First-principles data

α-cristobalite SiO<sub>2</sub>(101) slab bearing 4.9 single silanols (≡Si-OH) per square nanometer of surface, band of the bend of CH bonded to two C (the 4th highest in wavenumber of 8 such; 2 modes per cell) at the reacting site after the step O-H* + SiPh(OMe)3 → O-SiPh(OMe)2* + MeOH, 1.6 nm² per periodic cell by GGA-PBEsol (remark: not checked against measurements; another conformer than in r2SCAN+rVV10; the product may have lower forms; rough, from few k-points) => infrared intensity (per cell, summed over both in-plane directions) 0.9 km/mol